[PBEsol] rutile O2V (100), 6.8 Å thin film: surface formation energy = 0.8 J m⁻²
[PBEsol] rock-salt InN (space group Fm-3m), (001) surface, 9.3 Å film: surface formation energy = 0.9 J m⁻²
[LAK] ordered Cd0.8Hg0.2S (100) (space group I-4m2), 8.4 Å thin film (remark: doubtful: it includes the strain energy of another functional's geometry): surface formation energy = 0.5 J m⁻²
[LDA] AlAs2In2Sb (100) (space group Imm2), 8.7 Å thin film (remark: doubtful: it includes the strain energy of another functional's geometry): surface formation energy = 0.6 J m⁻²
[PET-OMAD-S (machine-learned potential)] HfO2 (001) (space group Pbca), 5.1 Å thin film: surface formation energy = 1.6 J m⁻²
[SevenNet-l3i5 (machine-learned potential)] B1 CNb (001), 9.0 Å thin film: surface formation energy = 1.5 J m⁻²; vs experimental value: CNb (Fm-3m): mean surface energy = 2.35 J/m²
[rev-vdW-DF2] ordered Hf0.5Zr0.5O2 (100) (space group Pmmn), 3.6 Å thin film (remark: doubtful: it includes the strain energy of another functional's geometry): surface formation energy = 1.2 J m⁻²
[PBEsol] cubic BiNa3 (110), 8.1 Å thin film: surface formation energy = 0.4 J m⁻²